Q: What does LAK ΔSCF on r²SCAN geometries give for an In atom (neighbours O at 2.01, 2.07, 2.12, 2.19 and 2.32 Å; nearest metal In at 3.19 Å) in amorphous indium gallium zinc oxide with an atomic ratio of In:Ga:Zn = 2:2:1 (defect-free, quenched sample 7) (remark: not checked against measurements; a learned potential made the glass)?
A: The indium 3d core-level binding energy minus its mean value in the film without defects is 0.18 eV.